First-principles data

Formula & System & Functional & Remark & Result \\
\hline
clean anatase TiO$_2$(101) surface & surface Ti atom (bonded to 5 O and H; 0.8 Å below the adsorbate-free surface's top heavy atom) beside intact adsorbed SiH3(NiPr2), areal coverage of 0.86 per square nanometer & HSE06 ΔSCF on r2SCAN+rVV10 geometries & its lab check passed, but had no case like this; its calibration, in a metal, may not carry over; less sure, as electrons probably drifted into a level that the hole pulls down; less sure for a transition metal in a compound & core-level Ti 2p3/2 binding energy (from the vacuum level of the adsorbate-free surface, calibrated to one measured line) 463.47 eV \\
bare Ti(0001) & surface Ti atom (bonded to 2 H and 9 Ti; 0.1 Å above the adsorbate-free surface's top heavy atom) beside the adsorbed product of the step H2 → H* + H* (H2 dissociates at a bond to H), coverage 0.84 per nm² & r2SCAN ΔSCF on r2SCAN+rVV10 geometries & its lab check passed, but had no case like this; the product may have lower forms & core-level Ti 2p3/2 binding energy (from the Fermi level, calibrated to one measured line) 453.83 eV; core-level Ti 2p3/2 binding-energy shift (relative to the substrate's own line) 0.11 eV; initial-state part of the Ti 2p3/2 shift (relative to the substrate's own line) 0.25 eV; final-state (screening) part of the Ti 2p3/2 shift (relative to the substrate's own line) -0.14 eV \\
bare TiN(100) surface & surface Ti atom (bonded to 5 N, and to Cl of the adsorbate; 0.1 Å below the adsorbate-free surface's top heavy atom; one of 2 alike) beside intact adsorbed AlMeCl2, areal coverage of 0.86 per square nanometer & PBEsol ΔSCF on r2SCAN+rVV10 geometries & its lab check passed, but had no case like this; its calibration, in a metal, may not carry over & core-level Ti 2p3/2 binding energy (from the Fermi level, calibrated to one measured line) 454.81 eV \\